Calculated properties

hexagonal CdCaSi (space group P63/mmc) was studied in r2SCAN meta-GGA, where its lowest Γ-point phonon frequency excluding acoustic modes (imaginary reported as negative) equals -74.64 cm-1. Within HSE06 hybrid DFT, L21 GaNi2Mn is found to have a net magnetic moment μ of 1.50 μB/atom. Measurements on it find a saturation moment per atom of 1.04 μB. orthorhombic GaAg2SrGe (space group Imm2) (in the unit cell of SrZn2GaGe) was studied in r2SCAN meta-GGA, where its electronic DOS in a window of about ±0.2 eV centered on the Fermi energy equals 0.342 states/eV per atom, its orientationally averaged unscreened plasma frequency equals 5.000 eV and its ⟨ρλ⟩ (orientational average) equals 16.22 10⁻¹⁶ Ω m². Within HSE06 hybrid DFT, trigonal WNb2Zr3N6 (space group P3m1) is found to have a volume of 11.0 Å^3/atom. Within AM05, CsTlIn2Br4 (space group P2/m) (remark: doubtful) is found to have an average electron effective mass of 0.40 m_0. Within DFT (PBEsol), cubic InSr3O (space group Pm-3m) (biaxial ε∥ = -2%, (001) plane) is found to have an electronic DOS in a window of about ±0.2 eV centered on the Fermi energy of 0.916 states/eV per atom, an orientationally averaged unscreened plasma frequency of 2.837 eV, an in-plane Drude plasma frequency of 3.006 eV, an intraband plasma frequency ωp (E ∥ c) of 2.464 eV, a ⟨ρλ⟩ (orientational average) of 22.42 10⁻¹⁶ Ω m² and a basal-plane ρλ of 19.83 10⁻¹⁶ Ω m². Within HSE06 hybrid DFT, orthorhombic Ag5Zr (space group Cmmm) is found to have an E_form of 0.09 eV per atom. orthorhombic Nb4WTa (space group Cmmm) was studied in r2SCAN meta-GGA, where its lowest Γ-point phonon frequency excluding acoustic modes (imaginary reported as negative) equals 126.8 cm-1. Within DFT (PBEsol), orthorhombic Ga2MgO4 (space group Cmcm) is found to have an E_form of -2.12 eV per atom. IrPt2Zn (space group P4/mmm) was studied in r2SCAN meta-GGA, where its basal-plane ρλ equals 7.464 10⁻¹⁶ Ω m² and its ρ × λ parallel to the c axis equals 7.057 10⁻¹⁶ Ω m². LaTiAlGe2 (space group I-4m2) was studied in PET-OMat-S (machine-learned potential), where its lowest Γ-point phonon frequency excluding acoustic modes (imaginary reported as negative) equals 112.9 cm-1. tetragonal ZnAu2Pd2 (space group I4/mmm) was studied in SCAN (remark: doubtful: it includes the strain energy of another functional's geometry), where its E_form equals -0.32 eV per atom. orthorhombic MoGeSi (space group Imm2) (in the unit cell of TiGeSi) was studied in r2SCAN meta-GGA, where its electronic DOS in a window of about ±0.2 eV centered on the Fermi energy equals 0.336 states/eV per atom, its Fermi-surface average of vF equals 4.519 10⁵ m/s, its orientationally averaged unscreened plasma frequency equals 3.714 eV and its ⟨ρλ⟩ (orientational average) equals 17.89 10⁻¹⁶ Ω m². orthorhombic GaTi2Ge3 (space group Amm2) (biaxial ε∥ = +0.8%, (001) plane) was studied in HSEsol, where its volume equals 15.5 Å^3/atom. Within r²SCAN+D3(BJ)-ATM, tetragonal VRb2CsO4 (space group I-42m) (2.5 GPa) is found to have a volume of 20.2 Å^3/atom. Within PBEsol+U, trigonal CoSrO6I (space group P312) is found to have a volume of 13.5 Å^3/atom.